First-principles data

MgCdSiS4 [I-4] was studied in HSEsol, where its energy of formation equals -0.96 eV per atom.
Within r2SCAN+U, VClF2 [Ima2] is found to have a net moment of 0.00 μB per atom.
Within r2SCAN+U, NaCuNiF6 [Pc] is found to have a volume of 11.7 Å³ per atom.
Within DFT-r2SCAN, Sr2PbV2O8 [R3m] is found to have a calculated band gap of 3.87 eV.
Within r2SCAN+rVV10, Tl4SnSe3S [Cc] is found to have a density of 7.38 g/cm³, an energy above competing phases of 10 meV/atom and a cohesive energy of 3.15 eV/atom.
Within DFT-HSE06, Mn2TaAs2F3 [C2] is found to have a calculated least direct gap of 1.51 eV.
alpha-formamidinium tin iodide [Amm2] was studied in derived from G₀W₀@HSE06, where its widening of HSE06's gap by G0W0 equals 0.59 eV.
Rb2K4O3 [P-3m1] was studied in DFT-r2SCAN, where its net moment equals 0.00 μB per atom.